DFT results

## amorphous InGaZnO4 quenched at 270 K/ps, In atom (bonded to 6 O; 3.56 Å from the defect) at an O vacancy (charge 0; the missing O was bonded to 2 In and 1 Ga; nearest metals Ga at 1.1 Å, In at 2.0 Å, In at 3.0 Å, Zn at 3.2 Å and In at 3.6 Å)
HSE06 on r²SCAN geometries results
remark: such values missed their lab check, which had only other elements; a learned potential made the glass; includes a lasting rearrangement of the glass
quadrupole coupling C_Q of ¹¹⁵In: -133 MHz